According to r2SCAN (VASP), interstitial H atom at an intrinsic stacking fault (ISF) on (111) in gallium(III) arsenide [F-43m, #216] (charge +1, relative to its lowest site in the bulk on the polar fault's lower-energy side) (remark: not checked against measurements; uncertain by about 0.005 eV from the potential step across the fault) has a site energy (0.0 Å from the fault's middle, beside 1 As) of -0.020 eV, a site energy (1.2 Å from the fault's middle towards the anion face, beside 1 As) of 0.370 eV, a site energy (1.6 Å from the fault's middle towards the anion face, beside 1 As) of -0.035 eV, a site energy (1.7 Å from the fault's middle towards the cation face, beside 1 As) of -0.051 eV, a site energy (3.2 Å from the fault's middle towards the cation face, beside 1 As) of -0.004 eV and a site energy (3.3 Å from the fault's middle towards the anion face, beside 1 As) of -0.012 eV.
According to HISS + one-dimensional multiphonon theory with HSE06 coupling, N_Si in beta-trisilicon tetranitride (net spin 1 μB at charge 0 and 0 μB at charge -1, in a metastable form at charge 0) (remark: from an extrapolated curve; other routes probably dominate; such values missed their lab check badly, and real capture can be far faster) has a direct multiphonon capture cross-section at 300 K (hole capture at charge -1) of 3e-16 cm².
According to PBEsol on rescaled r2SCAN geometries, an unsupported 0.21-nm-thick nanosheet with (001) faces, made of titanium disilicide [Fddd, #70] (with a the shortest axis and c the longest, 1 atomic layer, 300 K, current along [100]) (remark: not checked against measurements) has a ballistic conductance per width (Fermi level shifted by -0.2 eV) of 4.91 G₀/nm, a ballistic conductance per width (Fermi level shifted by -0.1 eV) of 4.83 G₀/nm, a ballistic conductance per width (Fermi level shifted by +0.1 eV) of 4.73 G₀/nm and a ballistic conductance per width (Fermi level shifted by +0.2 eV) of 4.80 G₀/nm.
At the PBEsol ΔSCF on r2SCAN+rVV10 geometries level, a surface Si atom (bonded to 4 Ni and Si, and to Cl of the adsorbate; 0.1 Å above the adsorbate-free surface's top heavy atom) beside reacted SiMeCl3 (split into CH3Cl2Si (on Ni and Si) and Cl (on Si)) on NiSi(010) (clean surface, Pnma indexing, b = shortest axis) (coverage 0.89 per nm²) (remark: its lab check passed, but had no case like this; the thin slab distorts; the surface is metastable, as it has a lower form; other products may be lower) shows a core-level Si 2p3/2 binding energy (from the Fermi level, calibrated to one measured line) of 100.03 eV and a core-level Si 2p3/2 binding-energy shift (relative to the substrate's own line) of 0.26 eV.